## fluorite-type SnO₂ (space group Fm3̄m), in the ZrO₂ lattice
DFT (r2SCAN) results
average nearest-neighbor distance: 2.205 Å
⟨dNN⟩ (Sn site, 8-fold coordination): 2.205 Å

## PdPtNi2O4 (space group C2/m), +2.4% biaxial strain in the (100) plane, other dimensions held
DFT-LDA results
average nearest-neighbor distance: 1.939 Å
shortest Pd–neighbor distance in the first coordination shell: 1.984 Å
distance from palladium to the furthest atom in its first coordination sphere: 1.984 Å

## Ca₂ZrFeO₆ (space group Fm3̄m)
DFT (PBE) results
remark: doubtful
average nearest-neighbor distance: 2.062 Å
a: 7.826 Å
⟨dNN⟩ (Ca site, 12-fold coordination): 2.769 Å

## Ta3TiC4 (space group Pmmm), +3% uniaxial strain along [010], other dimensions held
DFT (PBE) results
average nearest-neighbor distance: 2.215 Å
shortest C–neighbor distance in the first coordination shell: 2.206 Å
distance from carbon to the furthest atom in its first coordination sphere: 2.293 Å

## α-SnSe (space group Pnma), +3.6% shear deformation between [001] and [100]
rVV10 results
average nearest-neighbor distance: 2.812 Å
shortest Sn–neighbor distance in the first coordination shell: 2.808 Å
distance from tin to the furthest atom in its first coordination sphere: 2.857 Å

## L12 MnNi3 (space group Pm-3m), +2% uniaxial strain along [111], other dimensions held
DFT (PBE) results
average nearest-neighbor distance: 2.521 Å
shortest Mn–neighbor distance in the first coordination shell: 2.521 Å
distance from manganese to the furthest atom in its first coordination sphere: 2.555 Å

## β-MoGe₂ (space group I4/mmm), +3.6% shear deformation between [100] and [001]
DFT (r2SCAN) results
average nearest-neighbor distance: 2.657 Å
shortest Mo–neighbor distance in the first coordination shell: 2.668 Å
distance from molybdenum to the furthest atom in its first coordination sphere: 2.772 Å

## NaSb (space group P4/mmm), in the NaBi lattice
DFT (PBEsol) results
average nearest-neighbor distance: 3.364 Å
⟨dNN⟩ (Sb site, 12-fold coordination): 3.397 Å